Relaxed structures from a DFT study of F on S's site in free-standing monolayer WS2 (2H) under 2% biaxial compression

They can include metastable forms and reference structures, such as a clean host or a free molecule. Learned potentials proposed many of the starting structures, and made any amorphous part.

A slab (FS71W36, net moment 1 μB), relaxed in HSE06:
108
Lattice="18.5744 0 0 -9.2872 16.0859 0 0 0 19" pbc="T T F"
S -0.009 1.782 7.921
S 3.148 1.77 7.853
S 6.215 1.783 7.933
S 1.559 4.522 7.853
S 4.663 4.479 7.923
S -0.012 7.152 7.948
S 3.104 7.171 7.933
S -4.647 15.18 7.948
S 9.296 1.787 7.962
S 12.384 1.789 7.967
S 15.479 1.8 7.954
S -1.573 4.438 7.951
S 7.755 4.472 7.956
S 10.842 4.471 7.976
S 13.93 4.469 7.978
S -3.102 7.138 7.98
S 12.385 7.15 7.987
S 6.203 7.16 7.956
S 9.296 7.154 7.978
S -4.649 9.827 7.987
S -1.557 9.827 7.972
S 1.544 9.835 7.957
S 4.648 9.838 7.962
S 7.746 9.835 7.976
S 10.836 9.831 7.987
S -6.204 12.511 7.98
S -3.103 12.505 7.972
S -0.004 12.509 7.966
S 3.094 12.512 7.963
S 6.194 12.511 7.967
S 9.288 12.509 7.978
S -7.778 15.186 7.952
S -1.545 15.186 7.957
S 1.548 15.191 7.963
S 4.642 15.191 7.959
S 7.751 15.185 7.954
W 1.603 2.713 9.356
W 3.075 0.016 9.499
W 6.187 0.004 9.524
W 9.285 -0.001 9.541
W 12.383 -0.001 9.543
W 15.484 0.003 9.533
W 18.555 0.022 9.524
W 4.647 2.678 9.487
W 7.74 2.681 9.532
W 10.836 2.679 9.55
W 17.036 2.653 9.524
W 0.004 5.336 9.499
W 3.095 5.366 9.487
W 6.195 5.364 9.523
W -1.547 8.034 9.547
W 1.549 8.037 9.524
W 4.644 8.043 9.532
W -0.002 10.72 9.545
W 3.094 10.722 9.541
W 6.191 10.726 9.55
W -4.651 13.409 9.547
W -1.552 13.405 9.545
W 1.546 13.404 9.544
W 4.643 13.405 9.543
W 13.932 2.677 9.55
W 15.487 5.344 9.558
W 9.289 5.362 9.551
W 12.386 5.36 9.563
W -4.642 8.038 9.566
W 7.74 8.045 9.551
W 10.837 8.044 9.566
W -6.195 10.728 9.566
W -3.098 10.723 9.559
W 9.287 10.727 9.563
W 7.737 13.407 9.55
W 10.824 13.42 9.558
F -0.265 1.634 10.892
S 3.033 1.817 11.04
S 1.542 4.399 11.04
S 6.17 1.794 11.098
S 9.279 1.786 11.121
S 12.383 1.781 11.129
S 15.493 1.783 11.116
S -1.507 4.427 11.108
S 4.63 4.46 11.075
S 7.728 4.465 11.116
S 10.832 4.463 11.136
S 13.938 4.458 11.139
S -3.083 7.135 11.136
S 0.012 7.115 11.098
S 3.091 7.127 11.097
S 6.183 7.141 11.116
S 9.282 7.146 11.137
S 12.385 7.145 11.147
S -4.642 9.831 11.144
S -1.543 9.822 11.13
S 1.548 9.816 11.116
S 4.638 9.823 11.121
S 7.733 9.83 11.136
S 10.833 9.834 11.147
S -6.197 12.529 11.136
S -3.1 12.52 11.13
S -0.002 12.51 11.124
S 3.094 12.509 11.122
S 6.186 12.514 11.128
S 9.282 12.522 11.139
S -7.754 15.248 11.108
S -4.667 15.219 11.098
S -1.56 15.199 11.116
S 1.545 15.192 11.122
S 4.65 15.196 11.119
S 7.743 15.206 11.116

A slab (FS71W36, net moment 1 μB), relaxed in HSE06:
108
Lattice="18.5744 0 0 -9.2872 16.0859 0 0 0 19" pbc="T T F"
S 0.004 1.785 7.919
S 3.092 1.803 7.949
S 12.357 1.786 7.939
S 15.421 1.773 7.857
S 1.568 4.44 7.949
S -1.564 4.526 7.857
S 13.908 4.482 7.93
S -3.108 7.172 7.939
S 0.007 7.154 7.949
S -7.754 15.187 7.949
S 4.643 15.184 7.949
S 7.774 15.189 7.949
S 6.19 1.791 7.963
S 9.278 1.789 7.964
S 4.643 4.472 7.973
S 7.732 4.473 7.975
S 10.819 4.474 7.961
S 3.099 7.141 7.976
S 6.188 7.151 7.983
S 9.278 7.155 7.978
S 12.37 7.16 7.961
S -4.65 9.837 7.964
S -1.547 9.836 7.959
S 1.553 9.829 7.97
S 4.646 9.829 7.983
S 7.736 9.832 7.983
S 10.827 9.834 7.975
S -6.196 12.511 7.964
S -3.096 12.512 7.962
S 0.002 12.51 7.965
S 3.099 12.508 7.97
S 6.2 12.513 7.976
S 9.284 12.51 7.974
S -4.644 15.192 7.954
S -1.549 15.192 7.962
S 1.544 15.189 7.959
W 16.97 2.714 9.358
W 0.017 0.024 9.519
W 3.087 0.005 9.526
W 6.188 0.001 9.539
W 9.286 0.001 9.542
W 12.384 0.006 9.527
W 15.497 0.018 9.5
W 1.535 2.654 9.519
W 4.64 2.679 9.545
W 7.735 2.681 9.549
W 10.832 2.683 9.538
W 13.924 2.679 9.494
W -0.006 5.338 9.5
W -3.098 5.369 9.494
W 12.376 5.366 9.531
W -4.647 8.045 9.538
W -1.552 8.039 9.527
W 1.545 8.036 9.545
W -6.194 10.728 9.549
W -3.097 10.724 9.542
W 0 10.722 9.545
W -7.739 13.409 9.545
W -4.646 13.407 9.54
W -1.549 13.406 9.542
W 1.549 13.406 9.545
W 4.648 13.411 9.545
W 3.085 5.346 9.553
W 6.186 5.361 9.56
W 9.282 5.364 9.554
W 4.639 8.039 9.562
W 7.735 8.045 9.564
W 10.831 8.047 9.554
W 3.095 10.724 9.555
W 6.192 10.73 9.562
W 9.285 10.729 9.56
W 7.747 13.422 9.553
F 0.262 1.635 10.889
S 15.541 1.817 11.043
S -1.542 4.4 11.043
S 3.079 1.785 11.11
S 6.186 1.783 11.125
S 9.29 1.787 11.123
S 12.401 1.794 11.103
S 1.506 4.427 11.106
S 4.634 4.459 11.134
S 7.737 4.465 11.135
S 10.841 4.467 11.122
S 13.942 4.462 11.083
S -3.093 7.13 11.103
S -0.012 7.117 11.099
S 3.081 7.136 11.133
S 6.186 7.147 11.143
S 9.288 7.149 11.138
S 12.387 7.145 11.122
S -4.642 9.828 11.123
S -1.55 9.819 11.118
S 1.541 9.823 11.129
S 4.64 9.832 11.139
S 7.738 9.836 11.143
S 10.837 9.834 11.135
S -6.19 12.518 11.125
S -3.098 12.513 11.121
S -0.001 12.512 11.123
S 3.098 12.52 11.129
S 6.195 12.53 11.133
S 9.29 12.525 11.134
S -7.745 15.208 11.11
S -4.654 15.198 11.114
S -1.55 15.194 11.121
S 1.556 15.2 11.118
S 4.665 15.219 11.099
S 7.754 15.249 11.106

A slab (FS71W36, charge -1), relaxed in HSE06:
108
Lattice="18.5744 0 0 -9.2872 16.0859 0 0 0 19" pbc="T T F"
S -0.025 1.773 7.836
S 3.137 1.776 7.842
S 1.559 4.51 7.843
S 6.214 1.786 7.927
S 4.668 4.482 7.915
S -0.012 7.155 7.938
S 3.106 7.169 7.927
S -4.645 15.178 7.938
S 9.3 1.79 7.965
S 12.391 1.79 7.973
S 15.512 1.808 7.993
S -1.567 4.412 7.969
S 7.76 4.475 7.958
S 10.848 4.474 7.986
S 13.935 4.47 7.99
S -3.099 7.127 7.992
S 12.388 7.15 8
S 6.207 7.163 7.958
S 9.301 7.157 7.988
S -4.651 9.826 7.996
S -1.558 9.827 7.974
S 1.546 9.838 7.955
S 4.652 9.84 7.965
S 7.751 9.839 7.986
S 10.838 9.834 8
S -6.212 12.519 7.991
S -3.104 12.504 7.974
S -0.002 12.51 7.966
S 3.099 12.515 7.967
S 6.197 12.517 7.973
S 9.291 12.514 7.99
S -7.797 15.204 7.968
S -1.542 15.187 7.955
S 1.553 15.193 7.967
S 4.651 15.196 7.967
S 7.774 15.21 7.993
W 1.538 2.675 9.321
W 3.085 0.026 9.484
W 6.186 0.005 9.517
W 9.286 0 9.541
W 4.641 2.682 9.474
W 7.738 2.681 9.531
W 0.018 5.34 9.484
W 3.095 5.358 9.474
W 6.195 5.364 9.522
W -1.541 8.032 9.548
W 1.55 8.035 9.517
W 4.643 8.041 9.532
W -0.001 10.721 9.544
W 3.095 10.723 9.541
W -4.65 13.416 9.548
W -1.551 13.406 9.544
W 1.547 13.404 9.545
W 12.388 -0.001 9.55
W 15.482 0.002 9.551
W -0.002 0.122 9.552
W -1.444 2.618 9.552
W 10.839 2.678 9.556
W 13.929 2.684 9.56
W 15.489 5.334 9.571
W 9.291 5.362 9.558
W 12.391 5.36 9.575
W -4.636 8.037 9.577
W 7.742 8.046 9.558
W 10.84 8.046 9.578
W -6.193 10.734 9.577
W -3.096 10.724 9.562
W 6.191 10.729 9.556
W 9.289 10.732 9.575
W 4.645 13.409 9.55
W 7.741 13.401 9.56
W 10.816 13.428 9.571
S 3.001 1.824 11.016
S 1.533 4.367 11.016
S 6.158 1.796 11.09
S 9.275 1.786 11.122
S 12.385 1.78 11.138
S 15.504 1.79 11.114
S -1.473 4.417 11.115
S 4.624 4.457 11.067
S 7.725 4.463 11.117
S 10.833 4.462 11.143
S -3.071 7.13 11.143
S 0.02 7.109 11.092
S 3.086 7.116 11.09
S 6.18 7.139 11.117
S 9.282 7.146 11.145
S -1.538 9.821 11.131
S 1.549 9.812 11.113
S 4.636 9.821 11.122
S 7.732 9.831 11.143
S -6.196 12.542 11.142
S -3.099 12.524 11.13
S -0.002 12.51 11.124
S 3.094 12.508 11.124
S 6.186 12.516 11.138
S -4.668 15.23 11.092
S -1.563 15.202 11.112
S 1.544 15.192 11.124
S 4.648 15.195 11.132
S 7.755 15.212 11.114
S -7.746 15.283 11.115
F -0.41 1.55 11.164
S 13.943 4.456 11.154
S 12.39 7.146 11.158
S -4.637 9.834 11.151
S 10.836 9.837 11.158
S 9.283 12.528 11.154

A slab (FS71W36, charge +1), relaxed in rev-vdW-DF2:
108
Lattice="18.6587 0 0 -9.3293 16.1589 0 0 0 19" pbc="T T F"
S 0 1.795 7.857
S 3.119 1.815 7.887
S 6.223 1.802 7.927
S 9.329 1.8 7.936
S 12.437 1.802 7.928
S 15.541 1.815 7.888
S -1.576 4.487 7.887
S 1.576 4.487 7.887
S 4.672 4.494 7.927
S 7.777 4.492 7.94
S 10.881 4.492 7.94
S 13.986 4.493 7.927
S -3.117 7.181 7.927
S 0 7.181 7.916
S 3.117 7.181 7.928
S 6.224 7.183 7.94
S 9.329 7.182 7.945
S 12.435 7.182 7.94
S -4.669 9.873 7.936
S -1.557 9.874 7.929
S 1.557 9.874 7.929
S 4.668 9.873 7.936
S 7.776 9.871 7.94
S 10.883 9.871 7.94
S -6.224 12.562 7.928
S -3.112 12.567 7.929
S 0 12.568 7.931
S 3.112 12.567 7.929
S 6.224 12.562 7.928
S 9.329 12.559 7.927
S -7.786 15.244 7.887
S 7.787 15.244 7.887
S -4.665 15.261 7.916
S -1.555 15.263 7.929
S 1.555 15.264 7.93
S 4.666 15.262 7.916
W 0.001 0.004 9.452
W 3.088 0.013 9.491
W 6.212 0.005 9.522
W 9.329 0.002 9.53
W 12.447 0.005 9.522
W 15.573 0.014 9.491
W -1.551 2.692 9.452
W 1.552 2.692 9.451
W 4.657 2.694 9.52
W 7.772 2.695 9.535
W 10.887 2.695 9.535
W 14.003 2.694 9.521
W -3.106 5.379 9.521
W 0 5.36 9.491
W 3.106 5.379 9.521
W 6.219 5.386 9.537
W 9.329 5.386 9.543
W 12.439 5.386 9.537
W -1.555 8.071 9.522
W 1.555 8.071 9.522
W 4.665 8.076 9.535
W 7.774 8.079 9.543
W 10.884 8.079 9.543
W 13.994 8.076 9.535
W -3.111 10.772 9.53
W 0 10.77 9.527
W 3.111 10.772 9.53
W 6.223 10.774 9.535
W 9.329 10.773 9.537
W 12.436 10.774 9.535
W -7.779 13.473 9.52
W -4.672 13.47 9.522
W -1.558 13.467 9.527
W 1.558 13.467 9.527
W 4.673 13.47 9.522
W 7.779 13.473 9.521
F 0 1.796 10.726
S 3.061 1.801 11.09
S 6.206 1.795 11.125
S 9.329 1.794 11.132
S 12.453 1.795 11.125
S 15.599 1.801 11.091
S -1.535 4.444 11.091
S 1.534 4.443 11.091
S 4.655 4.483 11.125
S 7.771 4.486 11.138
S 10.888 4.486 11.138
S 14.003 4.484 11.125
S -3.102 7.17 11.125
S 0 7.151 11.107
S 3.102 7.17 11.125
S 6.216 7.18 11.138
S 9.329 7.182 11.143
S 12.443 7.18 11.138
S -4.664 9.875 11.132
S -1.554 9.867 11.124
S 1.553 9.867 11.124
S 4.664 9.876 11.132
S 7.774 9.879 11.139
S 10.885 9.879 11.138
S -6.226 12.58 11.125
S -3.116 12.573 11.124
S 0 12.568 11.124
S 3.116 12.574 11.124
S 6.226 12.58 11.125
S 9.33 12.579 11.125
S -7.803 15.302 11.09
S -4.691 15.277 11.107
S -1.563 15.264 11.124
S 1.563 15.264 11.124
S 4.692 15.277 11.107
S 7.805 15.302 11.091

A slab (FS71W36, net moment 1 μB), relaxed in rev-vdW-DF2:
108
Lattice="18.6587 0 0 -9.3293 16.1589 0 0 0 19" pbc="T T F"
S 3.149 1.792 7.843
S 1.571 4.523 7.843
S -0.01 1.79 7.881
S 6.238 1.795 7.913
S 9.336 1.797 7.938
S 12.44 1.799 7.94
S 15.552 1.81 7.926
S -1.577 4.46 7.922
S 4.682 4.499 7.906
S 7.787 4.493 7.935
S -0.009 7.183 7.923
S 3.118 7.197 7.913
S 6.23 7.191 7.935
S -1.562 9.872 7.946
S 1.553 9.879 7.933
S 4.67 9.88 7.939
S -3.116 12.562 7.946
S -0.003 12.566 7.94
S 3.11 12.569 7.938
S 6.223 12.567 7.941
S -7.81 15.256 7.922
S -4.668 15.253 7.922
S -1.553 15.257 7.933
S 1.556 15.261 7.938
S 4.665 15.261 7.932
S 7.788 15.257 7.926
S 10.89 4.493 7.951
S 13.993 4.49 7.951
S -3.115 7.171 7.953
S 9.337 7.186 7.954
S 12.44 7.183 7.961
S -4.67 9.872 7.961
S 7.781 9.878 7.952
S 10.886 9.876 7.962
S -6.232 12.568 7.953
S 9.33 12.566 7.951
W 1.584 2.709 9.371
W -0.012 0.032 9.509
W 3.09 0.021 9.491
W 6.215 0.005 9.518
W 9.328 0 9.534
W 12.442 0.001 9.535
W 15.558 0.005 9.522
W -1.534 2.667 9.509
W 4.665 2.692 9.49
W 7.773 2.694 9.529
W 10.886 2.692 9.543
W 13.996 2.691 9.541
W -3.101 5.369 9.549
W 0.008 5.358 9.491
W 3.109 5.387 9.49
W 6.222 5.388 9.523
W 9.331 5.386 9.547
W -1.553 8.071 9.538
W 1.557 8.072 9.518
W 4.664 8.078 9.529
W 7.775 8.081 9.547
W -0.001 10.769 9.537
W 3.109 10.771 9.534
W 6.22 10.775 9.543
W -7.785 13.482 9.549
W -4.671 13.472 9.538
W -1.558 13.466 9.537
W 1.554 13.465 9.536
W 4.667 13.468 9.535
W 7.773 13.469 9.541
W 12.443 5.384 9.555
W -4.662 8.074 9.558
W 10.886 8.081 9.56
W -6.222 10.778 9.558
W -3.111 10.772 9.55
W 9.329 10.777 9.556
F -0.239 1.659 10.926
S 3.041 1.82 11.06
S 6.198 1.801 11.114
S 9.322 1.794 11.133
S 12.442 1.79 11.139
S 15.574 1.795 11.12
S -1.512 4.445 11.117
S 1.542 4.416 11.06
S 4.651 4.481 11.096
S 7.765 4.486 11.132
S 10.883 4.484 11.147
S 14.003 4.478 11.148
S 0.012 7.146 11.109
S -3.095 7.167 11.145
S 3.103 7.16 11.114
S 6.212 7.175 11.132
S 9.325 7.179 11.15
S -1.549 9.867 11.14
S 1.555 9.861 11.127
S 4.66 9.869 11.134
S 7.769 9.876 11.147
S -6.225 12.588 11.145
S -3.114 12.577 11.14
S -0.001 12.567 11.134
S 3.11 12.568 11.132
S 6.217 12.574 11.139
S 9.325 12.581 11.149
S -7.79 15.321 11.117
S -4.689 15.289 11.108
S -1.566 15.268 11.127
S 1.555 15.262 11.132
S 4.675 15.267 11.128
S 7.787 15.283 11.12
S 12.442 7.178 11.157
S -4.662 9.876 11.153
S 10.883 9.88 11.157

A slab (FS71W36, charge -1), relaxed in rev-vdW-DF2:
108
Lattice="18.6587 0 0 -9.3293 16.1589 0 0 0 19" pbc="T T F"
S -0.017 1.785 7.797
S 3.142 1.788 7.84
S 1.565 4.52 7.839
S 6.238 1.794 7.918
S -1.574 4.434 7.95
S 4.684 4.5 7.908
S 7.79 4.494 7.947
S -0.012 7.186 7.925
S 3.118 7.198 7.918
S 6.232 7.193 7.947
S 1.553 9.881 7.942
S -4.668 15.249 7.926
S -1.551 15.257 7.943
S 4.673 15.266 7.949
S 9.339 1.798 7.951
S 12.446 1.798 7.955
S 15.585 1.819 7.974
S 10.894 4.493 7.97
S 13.995 4.491 7.97
S -3.113 7.162 7.972
S 9.339 7.188 7.972
S 12.442 7.182 7.981
S -4.672 9.871 7.978
S -1.565 9.872 7.958
S 4.672 9.882 7.951
S 7.783 9.881 7.97
S 10.886 9.877 7.982
S -6.239 12.575 7.972
S -3.118 12.561 7.959
S -0.003 12.567 7.951
S 3.113 12.571 7.952
S 6.225 12.573 7.955
S 9.332 12.568 7.971
S -7.83 15.272 7.95
S 1.559 15.262 7.952
S 7.813 15.28 7.974
W 1.531 2.68 9.341
W 3.095 0.023 9.491
W 6.212 0.005 9.524
W 9.328 0 9.545
W 15.556 0.004 9.549
W 0.004 0.136 9.543
W -1.433 2.629 9.543
W 4.658 2.693 9.487
W 7.771 2.692 9.539
W 0.013 5.363 9.49
W 3.107 5.381 9.486
W 6.22 5.387 9.53
W -1.55 8.068 9.55
W 1.555 8.071 9.524
W 4.661 8.077 9.538
W -0.001 10.769 9.547
W 3.109 10.771 9.545
W -1.558 13.466 9.547
W 1.554 13.465 9.547
W 12.445 0 9.551
W 10.889 2.689 9.559
W 13.992 2.697 9.558
W 9.331 5.385 9.562
W 12.445 5.384 9.574
W 15.556 5.36 9.569
W -4.657 8.073 9.576
W 7.775 8.082 9.562
W 10.887 8.081 9.579
W -6.222 10.782 9.576
W -3.111 10.772 9.564
W 6.218 10.779 9.559
W 9.33 10.779 9.575
W -4.672 13.476 9.551
W 4.668 13.471 9.551
W 7.777 13.462 9.558
W 10.865 13.484 9.569
S 3.011 1.826 11.046
S 1.531 4.388 11.046
S 6.185 1.802 11.118
S 9.319 1.793 11.145
S 15.587 1.802 11.128
S -1.486 4.43 11.131
S 4.643 4.476 11.097
S 7.76 4.483 11.142
S 0.016 7.141 11.116
S 3.098 7.149 11.117
S 6.208 7.172 11.142
S 1.555 9.858 11.135
S 4.657 9.867 11.145
S -0.002 12.567 11.145
S 3.109 12.567 11.144
S -7.791 15.349 11.132
S -4.692 15.295 11.117
S -1.569 15.27 11.135
S 1.554 15.261 11.144
S 4.674 15.267 11.149
S 7.799 15.29 11.128
F -0.378 1.575 11.203
S 12.445 1.788 11.158
S 10.882 4.482 11.163
S 14.005 4.476 11.17
S -3.087 7.162 11.161
S 9.323 7.178 11.165
S 12.445 7.178 11.175
S -4.66 9.877 11.169
S -1.547 9.865 11.151
S 7.767 9.876 11.163
S 10.884 9.881 11.176
S -6.226 12.597 11.162
S -3.114 12.579 11.151
S 6.216 12.576 11.158
S 9.324 12.584 11.171
